{"formula": "hydrogen interstitial (H_i) in a-In-W-Zn-O with In:W:Zn = 3:1:2", "case": "simulation cell of 155 atoms, sample ID 2, Fermi level at the conduction band bottom, energies vs. ½H2", "xc": "HSE06 (relaxed in HSE06)", "remark": "a learned potential made the glass; not checked against measurements; includes a lasting rearrangement of the glass", "formation energy at the most stable site (charge -1, as a hydroxyl beside two trapped electrons) [eV]": -0.98}
{"formula": "rutile TiO2 supercell (16 formula units) with 1 Dy and 1 Ta substituting for Ti atoms", "case": "lowest-energy config. found, stress = 0, SG Cm", "xc": "r2SCAN+rVV10", "remark": "not checked against measurements; the rutile cell can't hold a distortion that may lower it", "effective coordination number of Dy": 6, "largest displacement of Dy from its ideal site [Å]": 0.22, "mean bond length of Ta [Å]": 1.979, "shortest bond of Ta [Å]": 1.934, "effective coordination number of Ta": 6, "largest displacement of Ta from its ideal site [Å]": 0.05}
{"formula": "cubic RuSi", "sg": "Pm-3m", "case": "palladium replacing ruthenium (Pd(Ru)), Δμi ≤ 0 and vacancy E_f ≥ 0 as the only bounds on the rich limits, no limits from other compounds", "xc": "RPBE on r2SCAN geometries", "remark": "not checked against measurements; may not be converged with the cell's size", "solution energy (Ru-rich, Pd from bulk Pd) [eV]": 0.71, "solution energy (Si-rich, Pd from bulk Pd) [eV]": 0.24}
{"formula": "cubic AlNi", "sg": "Pm-3m", "case": "rhodium atoms randomly occupying nickel lattice sites, concentration 6% on the nickel sublattice, 2.8 per 100 sites overall", "xc": "PBEsol", "shortest distance from Rh to the nearest Rh [Å]": 2.89, "shortest distance from Rh to the nearest Ni [Å]": 2.83, "shortest distance from Rh to the nearest Al [Å]": 2.50, "shortest distance from Ni to the nearest Ni [Å]": 2.83, "shortest distance from Ni to the nearest Al [Å]": 2.44, "shortest distance from Al to the nearest Al [Å]": 2.79}
{"formula": "Si(001)/Si4O5N2 system", "case": "Si dangling bond (backed by three Si, a model of the Pb1 centre) with Sb in place of the Si near the interface, at a depth of 1.1 Å in the Si from interface 2", "xc": "HISS", "remark": "one site in one model; a metastable level in HSE06; the same calculation in HSE06 missed its lab check", "transition level above valence band of Si (+2/+1) [eV]": 0.26}
{"formula": "reaction Ru(CH2CHCH2)2(cod)* → Ru(cyclo[CCH2CH2CHCHCH2CH2CH])(CH2CHCH2)2* + H* on Ru(0001) precovered with 10.1 H per nm²", "case": "1.59 nm² cell, cod: 1,5-cyclooctadiene", "xc": "RPBE//rev-vdW-DF2", "remark": "the search may have missed a lower arrangement of the layer; any barrier to entering the layer is left out", "energy of the transition state relative to the gas-phase reactant [eV]": 2.46}
{"formula": "bare β-Si3N4(0001)", "case": "F atom (bonded to C, and to Si of the surface) of intact adsorbed octafluorocyclobutane, coverage 0.67 per nm²", "xc": "r2SCAN ΔSCF on r2SCAN+rVV10 geometries", "remark": "its lab check passed, but had no case like this; the surface is metastable, as it has a lower form; at best metastable, as a reacted form is lower", "core-level F 1s binding energy (from the vacuum level of the adsorbate-free surface, calibrated to one measured line) [eV]": 694.83}
{"formula": "tetragonal HfSiO4", "sg": "I4_1/amd", "case": "pair made of aluminum replacing silicon and nitrogen replacing oxygen (Al(Si)–N(O)), charge +3, spin 1/2, about C1 symmetry, nucleus: Hf with 8 O at 2.00 to 2.41 Å, 3.29 Å from the atom with the most spin", "xc": "HSE06", "net spin on the atom (in its Voronoi cell) [electrons]": 0.015, "net s spin on the atom (in its PAW sphere) [electrons]": 0.001, "net p spin on the atom (in its PAW sphere) [electrons]": 0.002, "net d spin on the atom (in its PAW sphere) [electrons]": 0.011}
{"formula": "transition state of the gas-phase reaction RuCp2 + Si(NH2)(OSiH3)3 → Ru(NH2)Cp + Si(OSiH3)3(cyclo[CHCHCHCHCH])", "case": "singlet path, step 2 of 2; second reactant: a molecular model of an amino group on oxide; surface modeled: silicon oxynitride", "xc": "ωB97X-D3(BJ)", "remark": "another of the model's groups binds in the highest saddle, which may lie too low", "magnitude of the imaginary frequency [cm-1]": 66, "Ru-O distance (additional bond between the two reactants) [Å]": 2.28, "Ru-O Mayer bond order (additional bond between the two reactants)": 0.21, "total Hirshfeld charge on the first reactant's atoms [e]": 0.26}
{"formula": "a regular Si-Si bond near the interface of SiO2 on Si0.5Ge0.5(001) strained to Si", "case": "1.6 Å into the Si0.5Ge0.5 from interface 1, total charge 0, reaction: Si-Si + NH3 → Si-NH2 + H-Si", "xc": "HSE06 + transition-state theory with a kT/h prefactor", "remark": "one path at one site in one model; the bonds that change differ from those named; an end point may not be fully relaxed; not checked against measurements", "log10 of the zero-point-corrected reverse rate per second (at 125 °C)": -7.7, "log10 of the zero-point-corrected reverse rate per second (at 400 °C)": 0.9}
{"formula": "amorphous In-Ga-Zn-O (In:Ga:Zn = 3:2:1)", "case": "O atom (bonded to 2 In, 1 Ga and 1 Zn at 1.82 to 2.52 Å), melt-quench model no. 7, without defects", "xc": "r2SCAN", "remark": "such values missed their lab check; a learned potential made the glass", "quadrupole coupling C_Q of ¹⁷O [MHz]": -3.01, "field-gradient asymmetry η": 0.89}
{"formula": "aqueous conversion of [Sr(C4H4O6)(OH)(H2O)5]⁻ (distorted pentagonal bipyramidal, singlet, ligand bound by 1 carboxyl O, protonated at alcohol O ×2) to [Sr(C4H4O6)(OH)(H2O)3]⁻ (capped trigonal prismatic, singlet, ligand bound by 2 alcohol OH and 1 carboxyl O, protonated at coordinated alcohol O ×2)", "case": "balanced by liquid water; ligand, in any protonation state: L-tartrate", "xc": "r2SCAN-D4/SMD//B3LYP-D4 with no outer waters", "remark": "not checked against measurements", "standard Gibbs energy change at 25 °C [kJ/mol]": 3.2}
{"formula": "rock salt ZnO with Se on 4.17% of the anion sites", "case": "stress-free, Zn48O46Se2 cell", "xc": "PBEsol", "remark": "not checked against measurements", "lattice constant a [Å]": 4.319}
{"formula": "amorphous In-Ga oxide (In:Ga = 2:1)", "case": "O atom (bonded to 2 In and 1 Ga; 3.36 Å from the defect) at an O vacancy (charge +2; the missing O was bonded to 3 In; nearest metals In at 2.3 Å, In at 2.6 Å, Ga at 2.9 Å, In at 3.3 Å and Ga at 3.4 Å)", "xc": "LAK on r2SCAN geometries", "remark": "such values missed their lab check; a learned potential made the glass", "quadrupole coupling C_Q of ¹⁷O [MHz]": 5.57}
{"formula": "cubic Al2Au", "sg": "Fm-3m", "case": "vanadium diffusion by exchange with a vacancy, on the Al sublattice, in a pair with one Al vacancy", "xc": "r2SCAN", "Bader charge of V (at the transition state) [e]": 0.83, "magnetic moment of V (at the transition state) [μB]": 2.33, "relaxation volume (at the transition state) [Å³]": -0.1, "shortest V-Al distance (at the transition state) [Å]": 2.67, "shortest V-Au distance (at the transition state) [Å]": 2.86}
{"formula": "the transition state in the aqueous cleavage of the Mo-O bond of MoO2(OH)-OMoO2OH (a cluster model of MoO3) by water", "case": "2 further explicit waters, in pure water, hydrolysis; at this point: Mo-O breaks", "xc": "B3LYP-D4/C-PCM", "Mo-O distance (bond to the leaving group) [Å]": 2.876, "magnitude of the imaginary frequency [cm-1]": 58}
{"formula": "Sn on Ga's site with added H near the interface of amorphous Al2O3 on β-Ga2O3(-201)", "case": "depth 0.5 Å in β-Ga2O3 (from interface 1)", "xc": "r2SCAN", "remark": "one site in one model; a metastable level in HSE06; includes a wider rearrangement of the stack; the same calculation in HSE06 missed its lab check", "transition level above valence band of β-Ga2O3 (+1/0) [eV]": 1.50}
{"formula": "InGaZnO4 (R3m) with La on 11.1% of the Zn sites (1.4×10²¹ cm⁻³)", "case": "crystal with Ga and Zn in separate layers, periodic array of neutral dopants, at the undoped r2SCAN lattice, no spin-orbit coupling", "xc": "r2SCAN", "remark": "not checked against measurements", "Fermi level above the conduction band edge (undoped host with as many electrons in rigid bands) [eV]": 1.338, "density of states at the Fermi level (undoped host with as many electrons in rigid bands) [per eV per cm³]": 2.1e+21}
{"formula": "amorphous InGaZnO4 slab bearing 6.9 OH per square nanometer of surface", "case": "gain peak (mostly the bend of OH bonded to Ga) in the infrared difference spectrum (after less before, reacting groups only, field normal to the surface, 20 cm-1 line width) of the step O-SnMe3* + H2O → O-SnMe2(OH)* + CH4 (earlier: SnMe4 binds at O-H and loses Me as CH4), in-plane cell area of 1.2 nm²", "xc": "r2SCAN+rVV10", "remark": "such values missed their lab check in r2SCAN+rVV10; one small patch, and a learned potential made the glass; the product may have lower forms", "harmonic wavenumber [cm-1]": 1019}
{"formula": "S-substituted N dangling bond (two Si neighbours) near the Si2N2O/Si(001) interface", "case": "0.4 Å from interface 1 on the amorphous Si2N2O side", "xc": "HISS", "remark": "one site in one model; a metastable level in HSE06; the defect moves or rebonds away from this site; a nearby site is lower; a lower state of another sort isn't counted; includes a wider rearrangement of the stack; its depth differs with its charge; the same calculation in HSE06 missed its lab check", "transition level above valence band of Si (+2/+1) [eV]": 1.01}
{"formula": "monoclinic HfO2", "case": "pair made of silicon replacing hafnium and the oxygen vacancy (Si(Hf)–V(O)), 3-coordinate O site, mean O–Hf bond length 2.08 Å, spin-only moments 0 μB (charge -2) and 1 μB (charge -3), charge -3 in a higher-lying local minimum", "xc": "r2SCAN + one-dimensional multiphonon theory with HSE06 coupling", "remark": "a lower electronic state was found; it has rearranged away from the named sites; one charge is never the lowest (negative U); such values missed their lab check badly, and real capture can be far faster", "direct multiphonon capture cross-section at 300 K (electron capture at charge -2) [cm²]": 4.1e-22}
{"formula": "amorphous indium-gallium oxide (1:5 In:Ga)", "case": "O atom (bonded to 3 Ga; 2.99 Å from the defect) at interstitial H (charge +1; as a hydroxyl; nearest metals Ga at 2.3 Å, Ga at 2.5 Å, In at 2.5 Å, Ga at 2.6 Å and Ga at 3.0 Å)", "xc": "LAK on r2SCAN geometries", "remark": "such values missed their lab check; a learned potential made the glass", "quadrupole coupling C_Q of ¹⁷O [MHz]": 5.15}
{"formula": "AlP", "sg": "F-43m", "case": "interstitial Zn at the P core of the 30° Shockley partial, Burgers vector 1/6⟨112⟩, line along ⟨110⟩, glide plane (111), core structure: glide set, with its core atoms paired along the line, one defect per 15.5 Å of line", "xc": "r2SCAN", "remark": "this method missed its lab check in Si; the clean dislocation would itself be charged", "binding energy to the dislocation (positive if they attract, Fermi level at mid-gap, charge 0 at the core and +2 in the bulk) [eV]": 2.15}
{"formula": "tetragonal NbP", "sg": "I4_1md", "case": "isolated 0.67 nm thick (100) slab, 4 atomic layers thick, top surface covered by an ordered chlorine overlayer at 2.6 atoms nm⁻², T = 300 K, current ∥ [010]", "xc": "PBEsol on rescaled r2SCAN geometries", "remark": "not checked against measurements", "ballistic conductance per width [G₀/nm]": 3.50, "ballistic conductance per cross-sectional area [×10¹⁵ S/m²]": 0.408, "ratio to the bulk's ballistic conductance per area": 6.33, "ratio to the bulk's conductivity (at the same constant relaxation time)": 3.25, "ratio to the clean film's ballistic conductance (along the same crystal direction)": 0.840}
{"formula": "ZrSiO4 in the amorphous state", "case": "reaction Zr-O + NH3 → Zr-NH2 + H-O of one molecule with one Zr-O bond, for one 2.19 Å bond chosen as representative, with 7 O around the Zr under attack and 1 Si plus 2 Zr around the leaving O, at 102° and 105° to the bond", "xc": "PBE0-D3(BJ) on r2SCAN+rVV10 geometries", "remark": "a learned potential made the glass; leaves out any barrier to the bond's final parting", "calculated gap of the cell at Γ (at the transition state) [eV]": 5.88}
{"formula": "Ga2O3 in the amorphous state", "case": "Ga atom (bonded to 4 O; 3.17 Å from the defect) at an O vacancy (charge 0; the missing O was bonded to 3 Ga; nearest metals Ga at 1.5 Å, Ga at 1.6 Å, Ga at 2.1 Å, Ga at 3.2 Å and Ga at 3.4 Å)", "xc": "LAK on r2SCAN geometries", "remark": "such values missed their lab check; a learned potential made the glass", "quadrupole coupling C_Q of ⁷¹Ga [MHz]": 26.5}
{"formula": "bare Al(111) surface", "case": "band of the symmetric Mo-C stretch of C bonded to Mo and O (one mode per cell) at the reacting site after the step Mo(CO)6 → Mo(CO)5* + CO*, in-plane cell area of 1.1 nm²", "xc": "r2SCAN+rVV10", "remark": "the product may have lower forms", "mean length of the stretching bonds [Å]": 2.011, "Cartesian force constant between the bond's two atoms (along the bond) [eV/Å²]": 9.0}
{"formula": "ZnEt2 adsorbed on GaAs(100)-(2×2), ending in As-S pairs", "case": "molecularly adsorbed at 0.78 per nm²", "xc": "HSE06-D3//r2SCAN+rVV10", "remark": "not checked against measurements; at best metastable, as a reacted form is lower in r2SCAN+rVV10", "adsorption energy (negative if bound) [eV]": -0.96}
{"formula": "orthorhombic Ta3N5", "sg": "Cmcm", "case": "rhenium replacing tantalum (Re(Ta)), occupying 8f with 6 N neighbours at an average 2.09 Å", "xc": "r2SCAN with HSE06 band edges", "remark": "spin-orbit coupling matters here, and is left out; less sure for a partly filled d or f shell", "transition level above valence band (+2/+1) [eV]": 1.38, "transition level below conduction band (+2/+1) [eV]": 0.89, "transition level above valence band (+1/0) [eV]": 1.67, "transition level below conduction band (+1/0) [eV]": 0.60}
{"formula": "N vacancy with added H near the Al2SiO5/GaN(0001) interface", "case": "at a depth of 0.8 Å in GaN, measured from interface 2 between its N face (000-1) and Al2SiO5", "xc": "HSE06", "remark": "one site in one model; the passivant doesn't stay bonded at the defect; includes a wider rearrangement of the stack; its depth differs with its charge; this method missed its lab check", "transition level above valence band of GaN (+4/+2) [eV]": 0.59, "transition level above valence band of GaN (+2/0) [eV]": 2.40}
{"formula": "gas-phase dissociative ionization e⁻ + Co(CO)(NO)(CNMe) → Co(NO)(CNMe) + CO⁺ + 2 e⁻", "case": "CNMe: methyl isocyanide", "xc": "CCSD(T)//ωB97X-D3(BJ)", "remark": "not checked against measurements; some of this molecule's thresholds have a large triples correction", "thermochemical threshold energy at 0 K [eV]": 15.69}
{"formula": "monoclinic ZrO2", "sg": "P2_1/c", "case": "pair made of aluminum replacing zirconium and germanium replacing zirconium (Al(Zr)–Ge(Zr)), charge -3, atom: O with 1 Al at 1.90 Å, 1 Ge at 2.01 Å and 1 Zr at 2.09 Å, 1.9 Å from the defect", "xc": "PBEsol ΔSCF on r2SCAN geometries", "remark": "such values missed their lab check", "core-level O 1s binding-energy shift (relative to the same site in the perfect crystal) [eV]": -0.75, "core-level O 1s binding-energy shift (relative to the mean over O's sites in the perfect crystal) [eV]": -0.97}